At the r²SCAN with HSE06 band edges level, chlorine substituting for oxygen in calcium orthostannate (Pbam, #55) (site 4g at 0.23 0.05 0) (remark: further charges may be stable) shows a unpaired electrons (charge +1) of 0.00 and a unpaired electrons (charge 0) of 1.